DFT results

Task: estimate the hybrid DFT (HSE06) result for monoclinic KCu2P2S6 (C2/m).
Answer: calculated lowest direct bandgap 0.44 eV